Compound	Functional	Remark	Result	observed
monoclinic Nb6C5(110) on a monoclinic GeS2(001) substrate	r2SCAN+rVV10 with HSE06 band edges	this method failed a lab check: a barrier's change between two metals on one substrate	n-type SBH 1.62 eV; p-type SBH 1.84 eV	-
MnSi/ZnO(0001)	r2SCAN with HSE06 band edges	this method failed its lab check	n-type SBH -0.54 eV; p-type SBH 3.04 eV	-
orthorhombic Ni3B(011) on a cubic LiCl(100) substrate	r2SCAN+rVV10 with HSE06 band edges	this method failed a lab check: a barrier's change between two metals on one substrate	n-type SBH 3.88 eV; p-type SBH 4.01 eV	-
Fm-3m Pb(100) on Pm-3m CsHgF3(100)	r2SCAN+rVV10 with HSE06 band edges	this method failed a lab check: a barrier's change between two metals on one substrate	n-type SBH 0.13 eV; p-type SBH 2.20 eV	-
YAu on 4H-SiC(0001)	r2SCAN with HSE06 band edges	this method failed its lab check	n-type SBH 1.54 eV; p-type SBH 1.60 eV	-
Pm-3m YMg(111) on P-3c1 Mg4Ta2O9(0001)	r2SCAN+rVV10 with HSE06 band edges	this method failed a lab check: a barrier's change between two metals on one substrate	n-type SBH 0.65 eV; p-type SBH 5.24 eV	-
Ta(110) on top of lithium niobate-type LiTaO3(10−10)	r2SCAN+rVV10 with HSE06 band edges	-	n-type SBH 0.75 eV	-
YRh2 on GaAs(110)	r2SCAN with HSE06 band edges	this method failed its lab check	n-type SBH 0.52 eV; p-type SBH 0.71 eV	-
Zr5Ge3/InP(001)	r2SCAN with HSE06 band edges	this method failed its lab check	n-type SBH 0.44 eV; p-type SBH 0.90 eV	-
LaSi/diamond(110)	r2SCAN with HSE06 band edges	this method failed its lab check	n-type SBH 4.29 eV; p-type SBH 1.01 eV	-
TiSe2/monolayer SnS junction	r2SCAN+rVV10 with HSE06 band edges	this method failed a lab check: a barrier's change between two contacts, against spectra	n-type SBH 1.855 eV; p-type SBH 0.283 eV	-
V3Ge/GaSb(001)	r2SCAN with HSE06 band edges	this method failed its lab check	n-type SBH 0.44 eV; p-type SBH 0.10 eV	-
hexagonal Ru(10-11) on a cubic BN(110) substrate	r2SCAN+rVV10 with HSE06 band edges	this method failed a lab check: a barrier's change between two metals on one substrate	n-type SBH 3.12 eV; p-type SBH 2.67 eV	-
ScNi2/GaN(000-1)	r2SCAN with HSE06 band edges	this method failed its lab check	n-type SBH 1.13 eV; p-type SBH 2.03 eV	-
amorphous Al2O3 on Si	r2SCAN with hybrid band edges, after melting in r2SCAN	this method failed its lab check	ΔE_c (Al2O3 minus Si) 1.792 eV	the interface of Si with Al2O3 (amorphous): conduction band offset = 2.2 eV (Al2O3's edge is the higher, film)
cubic Ag(100) on a cubic ZnTe(100) substrate	r2SCAN+rVV10 with HSE06 band edges	this method failed a lab check: a barrier's change between two metals on one substrate	n-type SBH 1.28 eV; p-type SBH 0.76 eV	-
Ti3AlC2/AlAs(001)	r2SCAN with HSE06 band edges	this method failed its lab check	n-type SBH 0.70 eV; p-type SBH 1.29 eV	-
Cu(111) on top of orthorhombic perovskite-type SrSnO3(001)	r2SCAN+rVV10 with HSE06 band edges	-	n-type SBH 0.28 eV	-
CoSi/Si(111), with Pd segregated at the interface	r2SCAN with HSE06 band edges	this method failed its lab check	n-type SBH 0.53 eV; p-type SBH 0.59 eV	-
YCo5 on 4H-SiC(000-1)	r2SCAN with HSE06 band edges	this method failed its lab check	n-type SBH 1.49 eV; p-type SBH 1.65 eV	-
cubic YPt3(100) on a trigonal Te(10-10) substrate	r2SCAN+rVV10 with HSE06 band edges	this method failed a lab check: a barrier's change between two metals on one substrate	n-type SBH 0.44 eV; p-type SBH -0.03 eV	-
IrO2/AlP(001)	r2SCAN with HSE06 band edges	this method failed a lab check: a barrier's change between two contacts on one III–V crystal; this method failed a lab check: a barrier's change between two nitrides or other such compounds on Si or Ge	n-type SBH 1.35 eV; p-type SBH 0.90 eV	-
cubic Li(110) on a monoclinic Ga2O3(100) substrate	r2SCAN+rVV10 with HSE06 band edges	this method failed a lab check: a barrier's change between two metals on one substrate	n-type SBH -0.10 eV; p-type SBH 4.26 eV	-
amorphous HfTiO4 on InAs	r2SCAN with hybrid band edges	a learned potential made the glass; this method failed its lab check	ΔE_c (HfTiO4 minus InAs) 2.378 eV; ΔE_v (barrier for holes from InAs into HfTiO4) 2.516 eV	-